Computed values

Formula & Symmetry & Case & Method & Remark & Result & observed \\
\hline
antifluorite disodium oxide & - & [001] axis strained by -3%, remaining dimensions unchanged & DFT-PBE & doubtful & reciprocal of the direction-averaged inverse hole effective mass 1.323 mₑ & - \\
Na2Te & Fm-3m & -1.6% biaxial strain in the (001) plane & WC & - & reciprocal of the direction-averaged inverse hole effective mass 0.636 mₑ; strain energy E$_{s}$ 1.976 meV/atom; average of the two in-plane principal stresses (tension taken as positive) -0.624 GPa & - \\
ZnBeS$_{2}$ & P3m1, No. 156 & [0001] axis strained by +2%, remaining dimensions unchanged & DFT-PBEsol & - & reciprocal of the direction-averaged inverse hole effective mass 0.534 mₑ; strain energy E$_{s}$ 3.546 meV/atom; uniaxial stress σ (positive in tension) 3.694 GPa & - \\
NaCl-type calcium sulphide & - & under biaxial strain of +1.5% in the (001) plane, other dimensions fixed & DFT-PBEsol & - & reciprocal of the direction-averaged inverse hole effective mass 0.483 mₑ; strain energy E$_{s}$ 4.757 meV/atom; average of the two in-plane principal stresses (tension taken as positive) 2.202 GPa & - \\
Rb4BrCl3 & Pm-3m & - & DFT-PBEsol & - & reciprocal of the direction-averaged inverse hole effective mass 1.488 mₑ; Hill-averaged shear modulus G$_{H}$ 7.97 GPa; Young's modulus E in the Hill approximation 20.46 GPa; highest Γ-point phonon frequency of the simulation cell 113.7 1/cm; ΔE$_{mix}$ vs. Fm$\bar{3}$m RbCl and Fm$\bar{3}$m RbBr 6.749 meV/atom; isotropic Poisson ratio (VRH) 0.284 & - \\
w-BN & P63mc & - & WC & - & reciprocal of the direction-averaged inverse hole effective mass 0.707 mₑ & - \\
NbNaS$_{2}$ & P6$_{3}$/mmc, No. 194 & -1% [0001] uniaxial strain & DFT (r2SCAN) & - & reciprocal of the direction-averaged inverse hole effective mass 0.608 mₑ & - \\
rutile germanium oxide & P4$_{2}$/mnm, No. 136 & at 6 GPa & DFT-PBE & - & reciprocal of the direction-averaged inverse hole effective mass 1.306 mₑ & - \\
wurtzite AlN & P63mc & +2% biaxial strain in the (0001) plane, other dimensions held & DFT (LDA) & - & reciprocal of the direction-averaged inverse hole effective mass 0.642 mₑ & - \\
Li$_{8}$TeO$_{3}$ & Pm$\bar{3}$m, No. 221 & - & DFT (LDA) & doubtful & reciprocal of the direction-averaged inverse hole effective mass 1.053 mₑ & - \\
rock-salt calcium selenide & Fm$\bar{3}$m, No. 225 & at 3 GPa & WC+SOC & - & reciprocal of the direction-averaged inverse hole effective mass 0.352 mₑ & - \\
ordered KBr$_{0.25}$Cl$_{0.75}$ & Pm$\bar{3}$m, No. 221 & - & r²SCAN+D3(BJ) & - & reciprocal of the direction-averaged inverse hole effective mass 1.576 mₑ & - \\
2H-silicon carbide & P6$_{3}$mc, No. 186 & +1.5% [0001]/[11$\bar{2}$0] shear strain & DFT-PBE & - & reciprocal of the direction-averaged inverse hole effective mass 0.697 mₑ; strain energy E$_{s}$ 1.117 meV/atom; shear component of the stress tensor 2.272 GPa & unstrained SiC (α, hexagonal, P63mc): hole mass 1 m_e \\
half-Heusler TiNiSn & F-43m & - & LAK & - & reciprocal of the direction-averaged inverse hole effective mass 0.843 mₑ & - \\
ordered Sc$_{0.5}$In$_{0.5}$N & I$\bar{4}$2d, No. 122 & - & DFT-PBEsol & - & reciprocal of the direction-averaged inverse hole effective mass 1.642 mₑ; Hill-averaged shear modulus G$_{H}$ 43.84 GPa; Young's modulus E in the Hill approximation 119.2 GPa; stiffness matrix element C11 171.8 GPa; stiffness matrix element C12 122.6 GPa & - \\
rock-salt CaO & Fm-3m & at 4 GPa & DFT-PBEsol & - & reciprocal of the direction-averaged inverse hole effective mass 0.814 mₑ; Hill-averaged shear modulus G$_{H}$ 86.32 GPa; Young's modulus E in the Hill approximation 212.9 GPa; stiffness matrix element C11 268.0 GPa; stiffness matrix element C12 65.63 GPa & CaO (Fm-3m) at ambient pressure: Young's modulus 181 GPa (polycrystal, 273 K); CaO (cubic, Fm-3m) at ambient pressure: shear modulus 81.2 GPa; CaO (lime, Fm-3m) at ambient pressure: C11 224 GPa (single crystal, 298 K), C12 60 GPa (single crystal, 298 K) \\
zinc-blende ZnSe & F-43m & - & AM05 & - & reciprocal of the direction-averaged inverse hole effective mass 0.230 mₑ & hole mass 0.6 m_e (density-of-states) \\
zinc silicon nitride (ZnSiN$_{2}$) & R$\bar{3}$m, No. 166 & +1.6% equibiaxial strain in (0001) & DFT (LDA) & doubtful & reciprocal of the direction-averaged inverse hole effective mass 0.672 mₑ & - \\
zinc-blende aluminum arsenide & F$\bar{4}$3m, No. 216 & -1.2% [110] uniaxial strain & DFT-PBEsol & - & reciprocal of the direction-averaged inverse hole effective mass 0.249 mₑ; strain energy E$_{s}$ 1.104 meV/atom; uniaxial stress σ (positive in tension) -1.287 GPa & - \\
sodium azide (NaN$_{3}$) & R$\bar{3}$m, No. 166 & at 5 GPa & DFT (LDA) & - & reciprocal of the direction-averaged inverse hole effective mass 1.854 mₑ & - \\
zinc-blende cadmium selenide & F$\bar{4}$3m, No. 216 & - & PW91 & - & reciprocal of the direction-averaged inverse hole effective mass 0.137 mₑ & CdSe (P63mc): hole mass 0.6 m_e \\
Mg$_{3}$CaS$_{4}$ & Pm$\bar{3}$m, No. 221 & - & DFT-PBEsol & - & reciprocal of the direction-averaged inverse hole effective mass 0.453 mₑ; highest Γ-point phonon frequency of the simulation cell 359.0 1/cm; ΔE$_{mix}$ vs. Fm$\bar{3}$m CaS and Fm$\bar{3}$m MgS 59.58 meV/atom & - \\
Zn2STe & P-4m2 & - & DFT-PBE & - & reciprocal of the direction-averaged inverse hole effective mass 0.244 mₑ & - \\
ordered Sc$_{0.5}$Al$_{0.5}$N & R$\bar{3}$m, No. 166 & +1.6% equibiaxial strain in (0001) & WC & - & reciprocal of the direction-averaged inverse hole effective mass 0.483 mₑ & - \\